Calculated properties

SbBO3 [Cc]
functional: r²SCAN+rVV10 and r²SCAN
C46: 2.6 GPa

Ba2Te2O5 [Pm]
functional: DFT-r2SCAN
C44: 14.8 GPa
C55: 14.8 GPa
C66: 19.4 GPa
C15: 3.4 GPa
C25: 0.1 GPa
C35: 4.0 GPa

Nb3TaLi4O12 [R3]
functional: DFT-r2SCAN
C15: -0.3 GPa

GePN3 [P21]
functional: DFT-r2SCAN
C46: -5.9 GPa

YNbIr2Sb2 [Pmn21]
functional: DFT-r2SCAN
C11: 243 GPa
C12: 96.3 GPa
C13: 101 GPa
C22: 220 GPa
C23: 92.8 GPa
C33: 238 GPa

Cu2HgSiTe3S [Cm]
functional: r²SCAN+rVV10 and r²SCAN
C44: 32.9 GPa
C55: 33.2 GPa
C66: 16.4 GPa
C15: -0.5 GPa
C25: -0.7 GPa
C35: -3.2 GPa

MgGeF4 [C2]
functional: r²SCAN+rVV10 and r²SCAN
C11: 47.9 GPa
C12: 7.8 GPa
C13: 13.4 GPa
C22: 68.5 GPa
C23: 23.8 GPa
C33: 53.4 GPa

CoAsS (cobalt arsenide sulfide) [Pca21]
functional: DFT-r2SCAN
C11: 344 GPa
C12: 41.3 GPa
C13: 44.3 GPa
C22: 349 GPa
C23: 41.0 GPa
C33: 344 GPa